Computed values

rock-salt NbC (r2SCAN lattice parameters and atomic positions) was studied in hybrid DFT (HSE06), where its Sharvin conductance per unit area through the (001) plane equals 0.915 ×10¹⁵ S/m², its Sharvin conductance per unit area through the (110) plane equals 1.05 ×10¹⁵ S/m² and its Sharvin conductance per unit area through the (111) plane equals 1.10 ×10¹⁵ S/m².

Within DFT (r2SCAN), a Ga dangling bond back-bonded to three N atoms near the Al2O3/Al0.25Ga0.75N(0001) interface (0.8 Å inside Al0.25Ga0.75N from interface 1, Al2O3/Al0.25Ga0.75N on the (0001) Ga face) (remark: one site in one model; the same calculation in HSE06 failed its lab check on Si and SiC) is found to have a +1/0 trap level above the Al0.25Ga0.75N valence band edge of 2.31 eV and a 0/-1 trap level above the Al0.25Ga0.75N valence band edge of 2.82 eV.

a single Ru adatom on Ta(110) with Ni in a quarter of its top layer was studied in transition-state theory on PBEsol (remark: not checked against measurements; the added element's arrangement is assumed; the prefactor is assumed, and may be tenfold off; only a scale, as the barrier is under 3 kT), where its adatom-surface atom exchange rate per path at 400 °C equals 1.7e+11 s⁻¹.

hcp Pb (single-crystalline, (11-20) top surface, in-plane current with I ⟂ [0001], specularity parameter p = 0 at all surfaces) was studied in r2SCAN + a Boltzmann size-effect model (remark: not checked against measurements; the phonons aren't converged; the lattice has imaginary phonons at 295 K in one or more functionals), where its line resistivity at 295 K (5 nm CD, aspect ratio 1) equals 43.5 micro-ohm cm, its line resistivity at 295 K (10 nm CD, aspect ratio 1) equals 35.3 micro-ohm cm and its line resistivity at 295 K (20 nm CD, aspect ratio 1) equals 31.3 micro-ohm cm.

[MgCl(H2O)5]⁺ dissolved in water (octahedral, spin multiplicity 1) was studied in ωB97M-V/SMD//B3LYP-D4 with no outer waters, where its IAO partial charge of Mg equals 1.63 e, its IAO charge on the Cl ligand equals -0.87 e, its average intrinsic atomic orbital (IAO) charge per coordinated water molecule equals 0.05 e and its max q_IAO(H) equals 0.433 e.

Within optB88-vdW//r2SCAN+rVV10, (cyclopentadienyl)tris(dimethylamido)hafnium adsorbed on a full inhibitor layer of trichloro(propyl)silane (bound by Si(nPr)Cl3 + H* → SiC3H7Cl2* + HCl; 2.5 per nm²) on amorphous HfO2 with 6.7×10¹⁴ OH/cm² (1.19 nm² supercell) (remark: not checked against measurements; one patch of a glass that a learned potential made) is found to have a ΔE_ads for the molecularly adsorbed state (negative = stable) of -1.08 eV.

an added chlorine atom in amorphous Ta36Si14N50 (in one cell, at the highest saddle of the easiest endless path, with nearby atoms Si 2.12, N 2.29, Ta 2.45, Ta 2.85, Ta 3.09 Å away, without zero-point energy) was studied in DFT (r2SCAN) (remark: not checked against measurements; the glass itself settled at a site, which makes this unsure; for H in metallic glasses such barriers are mostly above the measured ones; a learned potential made the glass), where its activation barrier for diffusion equals 4.24 eV.

A C substitutional on O (C_O) in alpha-Ga2O3 was studied in hybrid DFT (HSE06), where its closest carbon–gallium distance, charge state -2 equals 1.89 Å and its C off-site displacement, q = -2 equals 0.05 Å.

Within a collision-limit estimate on r2SCAN-D4//PBE0-D3(BJ), the gas-phase reaction MoCpH(CO)3 → MoH(CO)3 + Cp (remark: not checked against measurements) is found to have a log₁₀ of the upper-bound high-pressure-limit rate coefficient in s⁻¹ at 200 °C of -30.4, a log₁₀ of the upper-bound high-pressure-limit rate coefficient in s⁻¹ at 300 °C of -21.4 and a log₁₀ of the upper-bound high-pressure-limit rate coefficient in s⁻¹ at 400 °C of -15.1.

Within HSE06-D3(BJ)//r2SCAN+rVV10, the reaction SbH3(g) → SbH2* + H* (dissociative adsorption) at two bonded surface atoms (bare Ge and bare Ge) on otherwise H-covered Ge(110) (1.36 nm² cell) (remark: r2SCAN+rVV10 missed its lab check on barriers) is found to have a forward reaction barrier from the adsorbed state of 0.63 eV, a transition-state energy relative to the separated reactants of -0.28 eV and a backward reaction barrier of 1.99 eV.

A surface Ir atom (bonded to 9 Ir, and to I of the adsorbate; 1.2 Å below the adsorbate-free surface's top heavy atom; one of 2 alike) beside reacted SiH2I2 (split into HISi (on Ir and O), OH (with O from the slab, with no bond to the surface) and I (on Ir)) on Ir(111) slab with a p(2×2) array of O adatoms in threefold fcc positions (¼ monolayer) (areal coverage of 0.98 per square nanometer) was studied in PBEsol ΔSCF on r2SCAN+rVV10 geometries (remark: its lab check passed, but had no case like this; other products may be lower), where its binding energy of the Ir 4f7/2 photoemission line (zero at the Fermi level, calibrated using one measured line) equals 60.34 eV and its Ir 4f7/2 relative binding energy (substrate line set to zero) equals -0.47 eV.

An interstitial C atom (C_i) in AlN (charge 0, spin 1, about Cs symmetry, nucleus: N with 4 Al at 1.86 to 1.90 Å, 2.98 Å from the atom with the most spin, mean of 2 alike) was studied in DD-PBE0 on HSE06 geometries (remark: the ground state is unsure), where its isotropic hyperfine parameter A_iso of ¹⁴N equals 4.69 MHz, its ¹⁴N anisotropic hyperfine constant b (A∥ = a + 2b) equals 0.79 MHz, its ¹⁴N quadrupole coupling constant e²qQ/h equals -0.46 MHz and its Voronoi spin population of the atom equals 0.029 electrons.

Within hybrid DFT (HSE06), C on Si's site next to a vacancy of Si in zinc-blende SiGe (F-43m) (an ordered alloy, charge -1, spin 1/2, about Cs symmetry, nucleus: Ge with 3 Si at 2.42 to 2.45 Å, 3.38 Å from the atom with the most spin) (remark: the ground state is unsure; may be spin-contaminated; rough, as it's sensitive to the k-mesh; the isotropic part lacks core polarization) is found to have an isotropic hyperfine coupling A_iso of the ⁷³Ge nucleus of -144 MHz and a ⁷³Ge axial hyperfine parameter b (defined by A∥ = a + 2b) of -4.84 MHz.

the gas-phase dissociative ionization e⁻ + ZrCl3(NMe2) → ZrCl3 + NMe2⁺ + 2 e⁻ was studied in ωB97M-V//ωB97X-D3(BJ) (remark: not checked against measurements; a ground state's spin is unsure; the ion is taken intact, though it has a lower isomer), where its thermodynamic energy threshold E_thr at 0 K equals 12.64 eV.

gaseous MoO(SiH3)Cl2 was studied in ωB97X-D3(BJ), where its μ equals 0.25 D.

Interstitial Cl in wurtzite GaN (P63mc) (in the lowest form on its migration path) was studied in hybrid DFT (HSE06) (remark: a rival form or path lies close; not checked against measurements), where its V_rel (q = -1, EF = VBM) equals 21.3 Å3 and its trace of the relaxation volume tensor for q = -1, EF at the CBM equals 15.2 Å3.